Calculated properties

| Crystal | Symmetry | Case | Theory | Remark | Result |
|---|---|---|---|---|---|
| Y2FeC2 | C2/m | neutral C vacancy (next to 2 Fe), 30-atom cell | HSE12 | - | density of states within about 0.4 eV of the Fermi level 0.238 states/eV per atom; spin polarisation near the Fermi level -22.69 %; net spin moment of the cell 14.26 μB; largest spin moment on one atom 3.170 μB |
| SrLaRu2Ge2 | P4mm | - | r2SCAN+SOC | - | density of states within about 0.4 eV of the Fermi level 0.610 states/eV per atom |
| Th3P4-type Np3As4 | - | substitutional Si impurity at the As site, 1 in 16 | MS-PBEl | - | density of states within about 0.4 eV of the Fermi level 1.321 states/eV per atom; spin polarisation near the Fermi level 75.72 %; net spin moment of the cell 36.25 μB; largest spin moment on one atom 3.157 μB |
| Mg5Si3 | I4/mcm | - | optB88-vdW | - | density of states within about 0.4 eV of the Fermi level 0.330 states/eV per atom |
| MgSc2Au4Al | R-3m | neutral Mg vacancy, 32-atom cell | hybrid DFT (HSE06) | - | density of states within about 0.4 eV of the Fermi level 0.367 states/eV per atom |
| TaNbMo4P6 | P-6m2 | - | optB88-vdW | - | density of states within about 0.4 eV of the Fermi level 0.453 states/eV per atom |
| TiHfTaSe6 | P3m1 | - | r2SCAN+D3(BJ) | - | density of states within about 0.4 eV of the Fermi level 0.320 states/eV per atom |
| Zn3Al | I4/mmm | neutral Zn vacancy (site 1 of 2), 32-atom cell | DFT (r2SCAN) | - | density of states within about 0.4 eV of the Fermi level 0.301 states/eV per atom |
| Ni2HfGe2 | I4/mmm | - | hybrid DFT (HSE06) | - | density of states within about 0.4 eV of the Fermi level 0.379 states/eV per atom |
| Mg3ZrPt2 | Pmc21 | neutral C interstitial, 24-atom cell | DFT-LDA | - | density of states within about 0.4 eV of the Fermi level 0.431 states/eV per atom |
| Zr3AgZn2 | P4/mmm | - | MS-PBEl | - | density of states within about 0.4 eV of the Fermi level 0.849 states/eV per atom |
| Ta4MoSSe9 | Cm | substitutional Sb impurity at the Se site (site 9 of 9), 1 in 27 | rVV10 | - | density of states within about 0.4 eV of the Fermi level 0.681 states/eV per atom |
| Nb2Mo3 | P4/mmm | neutral Mo vacancy (site 4 of 4), 40-atom cell | DFT (r2SCAN) | - | density of states within about 0.4 eV of the Fermi level 0.663 states/eV per atom |
| CoPdNi6 | Cmmm | neutral Co on the Ni site (site 2 of 3), 32-atom cell | DFT (PBEsol) | - | density of states within about 0.4 eV of the Fermi level 1.359 states/eV per atom; spin polarisation near the Fermi level -66.73 %; net spin moment of the cell 24.89 μB; largest spin moment on one atom 1.817 μB |
| Y5InGa2 | I4/mcm | neutral O interstitial, 32-atom cell | MGGAC | - | density of states within about 0.4 eV of the Fermi level 0.610 states/eV per atom |
| Hf3Ta2NbC6 | P3m1 | Sc substituting for Hf (site 2 of 3), 1 in 9 | DFT-LDA | - | density of states within about 0.4 eV of the Fermi level 0.260 states/eV per atom |
| Y2VIr3 | R-3m | neutral Y on the vanadium site, 24-atom cell | hybrid DFT (HSE06) | - | density of states within about 0.4 eV of the Fermi level 0.429 states/eV per atom |
| Mn2Co21B6 | Fm-3m | substitutional Ga impurity at the B site, 1 in 6 | r2SCAN+rVV10 | - | density of states within about 0.4 eV of the Fermi level 0.898 states/eV per atom; spin polarisation near the Fermi level -56.22 %; net spin moment of the cell 38.39 μB; largest spin moment on one atom 3.609 μB |
| A15 V3Ge | Pm-3n | substitutional Re impurity at the Ge site, 1 in 8 | DFT-LDA | - | density of states within about 0.4 eV of the Fermi level 1.165 states/eV per atom |
| NbW3Al2N6 | R3 | C substituting for N (site 3 of 4), 5.56% C | DFT (PBEsol) | doubtful: the cell isn't fully relaxed | density of states within about 0.4 eV of the Fermi level 0.353 states/eV per atom |
| Sc4Pt2Zn | R-3m | - | DFT (PBEsol) | - | density of states within about 0.4 eV of the Fermi level 0.743 states/eV per atom |
| Ag3VF8 | C222 | - | v2-sregTM | - | density of states within about 0.4 eV of the Fermi level 0.550 states/eV per atom |
| InGa5N5Sb | P3m1 | As substituting for N (site 3 of 5), 1 in 15 | AM05 | - | density of states within about 0.4 eV of the Fermi level 0.127 states/eV per atom |
| Hf3TiMo2C4N2 | C2 | - | r2SCAN+SOC | - | density of states within about 0.4 eV of the Fermi level 0.335 states/eV per atom |